[PET-OMAD-S+D3(BJ) (machine-learned potential)] InGa3O6 in R3, +3% biaxial strain in the (0001) plane, other dimensions held: strain energy = 27.80 meV per atom, mean in-plane stress (negative in compression) = 13.53 GPa
[HSE06@PBE] tetragonal Sn3GeO8 in I-42m: calculated band-gap energy = 2.61 eV
[GW (G₀W₀@PBE)] Mg4TiN4 in P-43m, on the lattice of Mg4ZrN4: calculated lowest direct bandgap = 3.344 eV
[rev-vdW-DF2] PtZnO2 in P4/nmm (remark: doubtful): directionally averaged hole effective mass (harmonic mean) = 3.761 m_e
[MACE-MPA-0 (machine-learned potential)] trigonal CsAu3Se2 in P-3m1: shear modulus (VRH average) = 3.06 GPa, aggregate Young's modulus Y (VRH) = 8.05 GPa, elastic stiffness coefficient c11 = 15.44 GPa, elastic stiffness coefficient c12 = 8.30 GPa, elastic stiffness coefficient c13 = 5.77 GPa, elastic stiffness coefficient c33 = 5.91 GPa
[WC] PtAgCuAl in Pmmm: mean atomic volume = 14.3 A^3/atom
[DFT-r2SCAN] W2CoNi in Pmmm, on the lattice of W2PtNi: density of states within about 0.2 eV of the Fermi energy = 0.811 states/eV per atom, mean Fermi speed = 3.512 10⁵ m/s
[PET-OMat-S (machine-learned potential)] orthorhombic SrCaTiMnO6 in Pmmm, under biaxial strain of -0.75% in the (001) plane: strain energy = 1.373 meV per atom, mean in-plane stress (negative in compression) = -2.554 GPa
[MACE-MPA-0 (machine-learned potential)] rhombohedral Y2GaAlO6 in R3: mean atomic volume = 12.0 A^3/atom
[PET-MAD-S 1.6 (machine-learned potential)] cubic GeS in Fm-3m (remark: doubtful: it includes the strain energy of another functional's geometry): heat of formation = -0.16 eV per atom [lab value: GeS (orthorhombic, Pnma): formation enthalpy -69 kJ/mol]
[DFT (LDA)] TiSi3C4 in R3m (remark: doubtful: it includes the strain energy of another functional's geometry): heat of formation = -0.19 eV per atom
[DFT-PBEsol] cubic Hf3TaC4 in Pm-3m: heat of formation = -0.97 eV per atom